Calculated properties

Sr8Al3 intermetallic in P-1; DFT (r2SCAN); N_4d(EF) of Sr in states/(eV·Sr atom) 0.19; N_3p(EF) of Al in states/(eV·Al atom) 0.16
Ca2MgIr2Al intermetallic in Ibam; DFT (r2SCAN); N_3d(EF) of Ca in states/(eV·Ca atom) 0.21; N_5d(EF) of Ir in states/(eV·Ir atom) 0.17; N_3p(EF) of Al in states/(eV·Al atom) 0.12